When NbSe$_2$H in R3m, rhombohedral is calculated with HSE06+D3(BJ), the calculated band gap is 1.65 eV.

In the lab, Cu2GeSe3 (Imm2) shows a band gap of 0.78 eV (direct). We ran vdW-DF on orthorhombic Cu$_2$GeSe$_3$ in Imm2, orthorhombic and found that its calculated band gap is 0.00 eV.

When LaAuIn$_3$ in I4mm, tetragonal is calculated with HSE06, the calculated band gap is 0.00 eV.

We ran RS-DDH on CaCdSi$_2$O$_6$ in P4/mmm, tetragonal (2 + 2 superlattice) and found that its calculated band gap is 4.33 eV.